DFT results

Compound  Symmetry  System  Theory  Remark  Result
Sc$_8$Ta  I4/mmm, tetragonal  (001) surface, 9.0 Å film  r²SCAN+SOC  -  average DOS within approximately ±0.2 eV of the Fermi level 1.487 states/eV per atom
RbKN$_4$  C2/m, monoclinic  (010) surface, 6.7 Å film  DFT (LDA)  -  average DOS within approximately ±0.2 eV of the Fermi level 0.670 states/eV per atom
VMoNbS$_6$  Cm, monoclinic  -  optB88-vdW  -  average DOS within approximately ±0.2 eV of the Fermi level 0.403 states/eV per atom
WRu$_5$  -  film, in (10$\bar{1}$0) orientation,, about 8 Å thick ({11-20} on the underlying hexagonal axes), with Co for the outermost Ru  DFT (r2SCAN)  -  average DOS within approximately ±0.2 eV of the Fermi level 0.978 states/eV per atom; spin polarisation near the Fermi level -26.19 %; largest single-site spin moment (m$_{max}$) 1.983 Bohr magnetons
HfZr2STe5  Cm  sheet, 2 layers  r²SCAN+D3(BJ)  -  average DOS within approximately ±0.2 eV of the Fermi level 0.183 states/eV per atom
Rh$_3$Pt  P6$_3$/mmc, hexagonal  -  DFT (PBEsol)  -  average DOS within approximately ±0.2 eV of the Fermi level 1.835 states/eV per atom
CoCuSnBi  P3m1  (11-20) surface, 4.1 Å film  HSE12  doubtful  average DOS within approximately ±0.2 eV of the Fermi level 0.297 states/eV per atom
Zr$_3$Se$_4$Te$_2$  C2/m, monoclinic  freestanding sheet, 2 layers  DFT (LDA)  -  average DOS within approximately ±0.2 eV of the Fermi level 0.172 states/eV per atom
rhombohedral YMn2Si(11-20) slab  R3m, no. 160  5.8-Å-thick slab  DFT (PBEsol)  doubtful  average DOS within approximately ±0.2 eV of the Fermi level 0.885 states/eV per atom; spin polarisation near the Fermi level 8.12 %; largest single-site spin moment (m$_{max}$) 1.989 Bohr magnetons
ZrAu$_2$Al  P6$_3$/mmc, hexagonal  (10$\bar{1}$0) surface, 3.8 Å film  DFT (r2SCAN)  -  average DOS within approximately ±0.2 eV of the Fermi level 1.101 states/eV per atom
TiCoNiZn  F-43m  (110) surface, 8.1 Å film  DFT (r2SCAN)  -  average DOS within approximately ±0.2 eV of the Fermi level 0.669 states/eV per atom
LaYBi  I4/mmm, tetragonal  (001) surface, 8.9 Å film  HSEsol+SOC  -  average DOS within approximately ±0.2 eV of the Fermi level 0.712 states/eV per atom
In$_3$AlSb$_4$  C2/m, monoclinic  -  DFT (LDA)  -  average DOS within approximately ±0.2 eV of the Fermi level 0.594 states/eV per atom
BaCaIrGa  R3m, rhombohedral  -  DFT (LDA)  -  average DOS within approximately ±0.2 eV of the Fermi level 0.661 states/eV per atom; Fermi velocity averaged over the Fermi surface 3.083 10⁵ m/s
Au$_4$Ag$_5$In  C2/m, monoclinic  (100) surface, 21.7 Å film  DFT (PBEsol)  doubtful  average DOS within approximately ±0.2 eV of the Fermi level 0.251 states/eV per atom
Nb$_3$WC$_4$  R$\bar{3}$m, rhombohedral  (11$\bar{2}$0) surface, 6.3 Å film  r²SCAN+SOC  doubtful  average DOS within approximately ±0.2 eV of the Fermi level 0.475 states/eV per atom
IrRh2Pt  P4/mmm  (110) surface, 5.7 Å film  DFT (LDA)  -  average DOS within approximately ±0.2 eV of the Fermi level 1.492 states/eV per atom
Ta$_2$Pt  I4/mcm, tetragonal  -  DFT (LDA)  -  average DOS within approximately ±0.2 eV of the Fermi level 0.742 states/eV per atom
Zr$_6$GeSb$_2$  P$\bar{6}$2m, hexagonal  (10$\bar{1}$0) surface, 13.0 Å film  DFT (PBEsol)  -  average DOS within approximately ±0.2 eV of the Fermi level 0.871 states/eV per atom
NiAuIn2  P-3m1  (10-10) surface, 10.8 Å film  DFT (PBEsol)  -  average DOS within approximately ±0.2 eV of the Fermi level 0.477 states/eV per atom
SrScSn  P4/nmm, tetragonal  (100) surface, 7.2 Å film  WC  -  average DOS within approximately ±0.2 eV of the Fermi level 1.484 states/eV per atom
TiNiAl2  P4/mmm  (110) surface, 4.0 Å film  DFT (LDA)  -  average DOS within approximately ±0.2 eV of the Fermi level 0.717 states/eV per atom; spin polarisation near the Fermi level -17.02 %; largest single-site spin moment (m$_{max}$) 0.568 Bohr magnetons
NiAu$_2$In  I4/mmm, tetragonal  (100) surface, 6.1 Å film  HISS  -  average DOS within approximately ±0.2 eV of the Fermi level 0.294 states/eV per atom
MgLaPd$_2$Al  P4/nmm, tetragonal  (100) surface, 8.5 Å film  hybrid DFT (HSE06)  -  average DOS within approximately ±0.2 eV of the Fermi level 0.495 states/eV per atom